Computed values

[HSE06] monoclinic hafnium oxide, complex formed by calcium at the hafnium position and niobium at the hafnium position, in its lowest form at each charge (remark: the pair may not be bound; the supercell may bias an open shell's anisotropy; not checked against measurements): dE_f/dε_∥ ((001) biaxial strain, tension positive, charge state -3, EF = E_VBM) = -285 meV/%, slope of defect formation energy vs. tensile strain, uniaxial stress along [100], charge -3, Fermi level at the valence band edge = -179 meV/%
[RPBE on rescaled r2SCAN geometries] titanium disilicide (Fddd), free-standing (111) slab, 1.24 nm thick,, with a the shortest axis and c the longest, 20 atomic layers, both faces Si-terminated and cut 0.28 Å above the next Si layer, with 4.4 N atoms/nm² adsorbed in an ordered layer on the top face, 300 K, current along [10-1] (remark: not checked against measurements): conductance per unit width in the ballistic limit = 5.58 G₀/nm, specific ballistic conductance Gb/A = 0.345 ×10¹⁵ S/m², specific ballistic conductance (G/A) divided by its bulk value = 0.600, conductivity normalised by its bulk value at the same constant τ = 0.288